{"formula": "SrZnGaGe2", "sg": "I-4m2", "xc": "r2SCAN meta-GGA", "ωp [eV]": 4.95, "root mean square (RMS) electron velocity on the Fermi surface [×10⁵ m/s]": 9.03, "product of resistivity and mean free path [×10⁻¹⁶ Ω m²]": 19.6, "min. plasma freq. [eV]": 2.81, "ωp,max [eV]": 5.73, "resistivity × MFP along the best axis [×10⁻¹⁶ Ω m²]": 15.6}
{"formula": "monoclinic Sc2ZrAu6", "sg": "C2/m, No. 12", "xc": "r2SCAN meta-GGA", "ωp [eV]": 2.90, "root mean square (RMS) electron velocity on the Fermi surface [×10⁵ m/s]": 4.19, "product of resistivity and mean free path [×10⁻¹⁶ Ω m²]": 26.7, "min. plasma freq. [eV]": 2.34, "ωp,max [eV]": 3.28, "resistivity × MFP along the best axis [×10⁻¹⁶ Ω m²]": 22.0}
{"formula": "Zr2V4Al3N3", "sg": "C2/c", "xc": "r2SCAN meta-GGA", "ωp [eV]": 1.61, "root mean square (RMS) electron velocity on the Fermi surface [×10⁵ m/s]": 1.56, "product of resistivity and mean free path [×10⁻¹⁶ Ω m²]": 33.2, "min. plasma freq. [eV]": 1.12, "ωp,max [eV]": 1.86, "resistivity × MFP along the best axis [×10⁻¹⁶ Ω m²]": 24.8}
{"formula": "tetragonal Mg4TiRh5", "sg": "P4/mmm, No. 123", "xc": "r2SCAN meta-GGA", "ωp [eV]": 5.23, "root mean square (RMS) electron velocity on the Fermi surface [×10⁵ m/s]": 6.29, "product of resistivity and mean free path [×10⁻¹⁶ Ω m²]": 11.6, "min. plasma freq. [eV]": 4.73, "ωp,max [eV]": 5.47, "resistivity × MFP along the best axis [×10⁻¹⁶ Ω m²]": 10.7}
{"formula": "Sc2Hf3TiN6", "sg": "C2/m", "xc": "r2SCAN meta-GGA", "ωp [eV]": 5.26, "root mean square (RMS) electron velocity on the Fermi surface [×10⁵ m/s]": 6.67, "product of resistivity and mean free path [×10⁻¹⁶ Ω m²]": 12.5, "min. plasma freq. [eV]": 4.46, "ωp,max [eV]": 6.02, "resistivity × MFP along the best axis [×10⁻¹⁶ Ω m²]": 10.0}
{"formula": "BaCoGa", "sg": "P4/nmm", "xc": "r2SCAN+rVV10", "ωp [eV]": 2.04, "root mean square (RMS) electron velocity on the Fermi surface [×10⁵ m/s]": 2.84, "product of resistivity and mean free path [×10⁻¹⁶ Ω m²]": 35.7, "min. plasma freq. [eV]": 1.58, "ωp,max [eV]": 2.24, "resistivity × MFP along the best axis [×10⁻¹⁶ Ω m²]": 31.2}
{"formula": "Mn3Fe5", "sg": "Pmm2", "xc": "r2SCAN meta-GGA", "ωp [eV]": 2.84, "root mean square (RMS) electron velocity on the Fermi surface [×10⁵ m/s]": 2.23, "product of resistivity and mean free path [×10⁻¹⁶ Ω m²]": 15.8, "min. plasma freq. [eV]": 0.98, "ωp,max [eV]": 3.44, "resistivity × MFP along the best axis [×10⁻¹⁶ Ω m²]": 9.87}
{"formula": "NbFe2Ru", "sg": "F-43m", "xc": "r2SCAN meta-GGA", "ωp [eV]": 2.83, "root mean square (RMS) electron velocity on the Fermi surface [×10⁵ m/s]": 3.53, "product of resistivity and mean free path [×10⁻¹⁶ Ω m²]": 24.6, "current spin polarization [%]": 49}
{"formula": "hexagonal BaSrNi4Sn2", "sg": "P-6m2, No. 187", "xc": "r2SCAN meta-GGA", "ωp [eV]": 4.63, "root mean square (RMS) electron velocity on the Fermi surface [×10⁵ m/s]": 5.37, "product of resistivity and mean free path [×10⁻¹⁶ Ω m²]": 13.2, "min. plasma freq. [eV]": 1.08, "ωp,max [eV]": 5.62, "resistivity × MFP along the best axis [×10⁻¹⁶ Ω m²]": 9.05}
{"formula": "tetragonal Nb2Cu", "sg": "P4/nmm, No. 129", "xc": "r2SCAN meta-GGA", "ωp [eV]": 4.95, "root mean square (RMS) electron velocity on the Fermi surface [×10⁵ m/s]": 4.69, "product of resistivity and mean free path [×10⁻¹⁶ Ω m²]": 10.1, "min. plasma freq. [eV]": 4.22, "ωp,max [eV]": 5.27, "resistivity × MFP along the best axis [×10⁻¹⁶ Ω m²]": 8.71}
{"formula": "Ba6Ir2Au", "sg": "P-31m", "xc": "r2SCAN meta-GGA", "ωp [eV]": 1.98, "root mean square (RMS) electron velocity on the Fermi surface [×10⁵ m/s]": 3.41, "product of resistivity and mean free path [×10⁻¹⁶ Ω m²]": 45.3, "min. plasma freq. [eV]": 1.75, "ωp,max [eV]": 2.38, "resistivity × MFP along the best axis [×10⁻¹⁶ Ω m²]": 30.4}
{"formula": "tetragonal Ba2CuGa7", "sg": "P-4m2, No. 115", "xc": "r2SCAN meta-GGA", "ωp [eV]": 3.89, "root mean square (RMS) electron velocity on the Fermi surface [×10⁵ m/s]": 6.33, "product of resistivity and mean free path [×10⁻¹⁶ Ω m²]": 21.7, "min. plasma freq. [eV]": 2.88, "ωp,max [eV]": 4.31, "resistivity × MFP along the best axis [×10⁻¹⁶ Ω m²]": 17.7}
{"formula": "orthorhombic Hf2ZrPtAu2Al3", "sg": "Amm2, No. 38", "xc": "r2SCAN meta-GGA", "ωp [eV]": 2.72, "root mean square (RMS) electron velocity on the Fermi surface [×10⁵ m/s]": 4.21, "product of resistivity and mean free path [×10⁻¹⁶ Ω m²]": 29.2, "min. plasma freq. [eV]": 2.16, "ωp,max [eV]": 3.42, "resistivity × MFP along the best axis [×10⁻¹⁶ Ω m²]": 19.2}
{"formula": "cubic Sm3Ga", "sg": "Pm-3m, No. 221", "xc": "r2SCAN meta-GGA", "ωp [eV]": 4.00, "root mean square (RMS) electron velocity on the Fermi surface [×10⁵ m/s]": 3.84, "product of resistivity and mean free path [×10⁻¹⁶ Ω m²]": 12.4}
{"formula": "orthorhombic Sr3Sc2In9", "sg": "Immm, No. 71", "xc": "r2SCAN meta-GGA", "ωp [eV]": 2.74, "root mean square (RMS) electron velocity on the Fermi surface [×10⁵ m/s]": 4.27, "product of resistivity and mean free path [×10⁻¹⁶ Ω m²]": 30.3, "min. plasma freq. [eV]": 2.62, "ωp,max [eV]": 2.91, "resistivity × MFP along the best axis [×10⁻¹⁶ Ω m²]": 29.3}
{"formula": "orthorhombic LaPdGa3", "sg": "Cmcm, No. 63", "xc": "r2SCAN meta-GGA", "ωp [eV]": 4.46, "root mean square (RMS) electron velocity on the Fermi surface [×10⁵ m/s]": 6.05, "product of resistivity and mean free path [×10⁻¹⁶ Ω m²]": 16.2, "min. plasma freq. [eV]": 4.00, "ωp,max [eV]": 4.73, "resistivity × MFP along the best axis [×10⁻¹⁶ Ω m²]": 14.3}
{"formula": "orthorhombic WMnB", "sg": "Pnma, No. 62", "xc": "r2SCAN meta-GGA", "ωp [eV]": 2.78, "root mean square (RMS) electron velocity on the Fermi surface [×10⁵ m/s]": 3.21, "product of resistivity and mean free path [×10⁻¹⁶ Ω m²]": 22.0, "min. plasma freq. [eV]": 2.64, "ωp,max [eV]": 2.86, "resistivity × MFP along the best axis [×10⁻¹⁶ Ω m²]": 18.9}
{"formula": "orthorhombic Pd8CuGe2", "sg": "Immm, No. 71", "xc": "r2SCAN meta-GGA", "ωp [eV]": 4.26, "root mean square (RMS) electron velocity on the Fermi surface [×10⁵ m/s]": 5.17, "product of resistivity and mean free path [×10⁻¹⁶ Ω m²]": 15.5, "min. plasma freq. [eV]": 3.92, "ωp,max [eV]": 4.71, "resistivity × MFP along the best axis [×10⁻¹⁶ Ω m²]": 13.8}
{"formula": "trigonal ScPd2Ga2Sn", "sg": "P-3m1, No. 164", "xc": "r2SCAN meta-GGA", "ωp [eV]": 5.53, "root mean square (RMS) electron velocity on the Fermi surface [×10⁵ m/s]": 6.77, "product of resistivity and mean free path [×10⁻¹⁶ Ω m²]": 11.7, "min. plasma freq. [eV]": 5.05, "ωp,max [eV]": 6.37, "resistivity × MFP along the best axis [×10⁻¹⁶ Ω m²]": 9.24}
{"formula": "orthorhombic Sr2Ni2Ag", "sg": "Immm, No. 71", "xc": "r2SCAN meta-GGA", "ωp [eV]": 3.58, "root mean square (RMS) electron velocity on the Fermi surface [×10⁵ m/s]": 4.83, "product of resistivity and mean free path [×10⁻¹⁶ Ω m²]": 19.8, "min. plasma freq. [eV]": 3.12, "ωp,max [eV]": 4.23, "resistivity × MFP along the best axis [×10⁻¹⁶ Ω m²]": 14.9}
{"formula": "rhombohedral La2Pd6Ge", "sg": "R-3m, No. 166", "xc": "r2SCAN meta-GGA", "ωp [eV]": 3.78, "root mean square (RMS) electron velocity on the Fermi surface [×10⁵ m/s]": 5.24, "product of resistivity and mean free path [×10⁻¹⁶ Ω m²]": 19.4, "min. plasma freq. [eV]": 3.20, "ωp,max [eV]": 4.74, "resistivity × MFP along the best axis [×10⁻¹⁶ Ω m²]": 13.2}
{"formula": "monoclinic HfZr2Ni3PdAs4", "sg": "Pm, No. 6", "xc": "r2SCAN meta-GGA", "ωp [eV]": 1.03, "root mean square (RMS) electron velocity on the Fermi surface [×10⁵ m/s]": 2.42, "product of resistivity and mean free path [×10⁻¹⁶ Ω m²]": 120, "min. plasma freq. [eV]": 0.80, "ωp,max [eV]": 1.19, "resistivity × MFP along the best axis [×10⁻¹⁶ Ω m²]": 86.0}
{"formula": "cubic PdPtAl2", "sg": "Fm-3m, No. 225", "xc": "r2SCAN meta-GGA", "ωp [eV]": 8.14, "root mean square (RMS) electron velocity on the Fermi surface [×10⁵ m/s]": 11.0, "product of resistivity and mean free path [×10⁻¹⁶ Ω m²]": 8.34}
{"formula": "orthorhombic CaAgSi2", "sg": "Cmcm, No. 63", "xc": "r2SCAN meta-GGA", "ωp [eV]": 4.14, "root mean square (RMS) electron velocity on the Fermi surface [×10⁵ m/s]": 7.52, "product of resistivity and mean free path [×10⁻¹⁶ Ω m²]": 22.8, "min. plasma freq. [eV]": 3.13, "ωp,max [eV]": 4.65, "resistivity × MFP along the best axis [×10⁻¹⁶ Ω m²]": 19.2}